DFT results

According to DFT-r2SCAN, InAlMn2 [#123] has a volume per atom of 16 A^3/atom.

According to DFT-r2SCAN, PbSn2Si5 [#111] (uniaxial strain ∥ [001]: -2.25%) has a volume per atom of 26 A^3/atom.

At the rSCAN level, iridium monoboride (IrB) [#129] shows a volume per atom of 11 A^3/atom.

At the DFT-r2SCAN level, Au5Sn [R32] (remark: without LO-TO splitting) shows a top zone-centre optical mode of 133 cm⁻¹.

According to DFT-PBEsol, Mo2ZrTi2 [#166] (remark: without LO-TO splitting) has a top zone-centre optical mode of 226 cm⁻¹.

At the PBEsol+DMFT level, TiTa2CN2 [#40] shows a theoretical Eg of 0.0 eV.

According to DFT-r2SCAN, CdSiN2 [#166] has a volume per atom of 16 A^3/atom.

At the DFT (LDA) level, Ga2Tl2S3Te [#156] (pressurized to 0.5 GPa) shows a softest optical mode frequency at q = 0 (negative if unstable) of 16.86 cm⁻¹.

At the DFT-PBEsol level, ZrMn2O6 [P-31m] (at 2.5 GPa) (remark: not the ground state) shows a softest optical mode frequency at q = 0 (negative if unstable) of 197.1 cm⁻¹.

According to r2SCAN+D3(BJ), HfSnS4 [P3m1] has an a of 3.639 angstrom, a unit-cell parameter c of 11.89 angstrom, a calculated density of 5.182 g cm⁻³, a mean nearest-neighbor separation of 2.551 angstrom, a shortest S–neighbor distance in the first coordination shell of 2.538 angstrom and a distance from S to its farthest first-shell neighbor of 2.564 angstrom.

According to DSH, TaAsO5 [#129] (uniaxial strain ∥ [110]: -2.4%) has a theoretical Eg of 7.0 eV.

At the DFT (LDA) level, Sn2Ge3Se2Te2S [#8] (remark: doubtful: it includes the strain energy of another functional's geometry) shows a ΔEf of -0.2 eV/atom.

According to DFT-HSE06, KInC2O6 [R-3] has a theoretical Eg of 5.4 eV.

According to DFT-HSE06, Bi2Sc4AsTe [#65] has a theoretical Eg of 0.0 eV.

According to DFT-PBEsol, FeNi3B2 [Fmm2] (remark: not the ground state) has a ΔEf of -0.3 eV/atom.

According to vdW-DF3-opt1, InLa2SbTe6 [#8] (remark: doubtful: it includes the strain energy of another functional's geometry) has a ΔEf of -0.8 eV/atom.